First-principles data

| Formula | Theory | Shear modulus G [GPa] | Young's modulus [GPa] |
|---|---|---|---|
| high-pressure UO3 | r²SCAN+rVV10 | 52 | 131 |